| formula | system | functional | remark | ΔE_rxn of O vacancy filling (½Cl2 reference, charge 0 → +1, E_F = E_C, negative when favored) [eV] | ΔE_rxn of O vacancy filling (½Cl2 reference, charge +2 → +1, E_F = E_C, negative when favored) [eV] |
|---|---|---|---|---|---|
| Cl on O's site in amorphous InGaZnO4 of low density (5.24 g/cm³) | at an O site originally bonded to Ga at 1.82 Å, Ga at 1.89 Å, Zn at 2.03 Å | HISS | a learned potential made the glass; not checked against measurements; one site in one model | -3.16 | -3.05 |